Formula & Symmetry & Case & Functional & Result \\
\hline
SrHI & P4/nmm, No. 129 & - & DFT-r2SCAN & modulus of rigidity (G) 12 GPa; elastic modulus (E) 30 GPa \\
CsK$_2$Cd$_3$P$_3$ & P6$_3$/mcm, No. 193 & - & DFT-r2SCAN & formation energy -0.46 eV atom⁻¹ \\
Cr2SiO4 & Fddd & double counting: following, kelvin: 600 & PBEsol+DMFT at 600 K, paramagnetic & paramagnetic bandgap E$_g$ calculated with DMFT 2.4 eV; largest screened local moment along one axis from paramagnetic DMFT 3.9 μ_B; largest unscreened (instantaneous) local moment along one axis within DMFT 3.93 μ_B \\
FeRhIr & Cmcm, No. 63 & - & DFT-r2SCAN & net spin moment 0.00 μ_B/atom \\
Lu$_2$HfO$_5$ & Cmcm, No. 63 & - & PET-OMat, Reuss's bound at 300 K, on a structure that the potential relaxed and DFT didn't & Reuss bulk modulus at 300 K from a machine-learning interatomic potential 149.6 GPa \\
Tl$_2$Pb$_2$Sb$_2$Te$_3$ & R$\bar{3}$m, No. 166 & NM calculation & r2SCAN+rVV10 & calculated band gap 0.00 eV \\
RbCuFeF6 & P1 & - & DFT-r2SCAN & mean atomic volume 15.4 Å3/atom \\
Y$_2$MgF$_8$ & C2/m, No. 12 & - & DFT-HSE06 & calculated band gap 9.57 eV \\
TlMoF$_4$ & C2/c, No. 15 & - & r2SCAN+U & calculated E$_g$^dir 3.69 eV \\
cubic double perovskite Sr$_2$CoIrO$_6$ & - & - & DFT-r2SCAN & maximum local magnetic moment 2.80 μ_B; magnetization 0.58 T; absolute spin polarisation at the Fermi level 100 %; ferromagnetic stabilization energy relative to the lowest competing magnetic order 108 meV per magnetic atom \\
GdSi$_2$ & Fd$\bar{3}$m, No. 227 & - & DFT-r2SCAN & mean atomic volume 17.7 Å3/atom \\
NaScTi$_2$O$_6$ & R3, No. 146 & - & the RPA on the volume (on PBEsol's orbitals) & RPA equilibrium volume 10.98 Å3/atom \\
Na$_2$PtTe$_2$ & Cmc2$_1$, No. 36 & - & DFT-HSE06 & calculated E$_g$^dir 2.02 eV \\
TiNiAs & P-62m & no spin & DFT-r2SCAN & modulus of rigidity (G) 84 GPa; elastic modulus (E) 217 GPa \\
Ti2RuBeP2 & Pmc21 & - & r2SCAN+rVV10 & net spin moment 0.00 μ_B/atom \\
MgSnN2 & R-3m & - & DFT-PBE & volumetric mass density 6.15 g/cm³; energy relative to competing phases 96 meV atom⁻¹; energy of cohesion 4.04 eV atom⁻¹ \\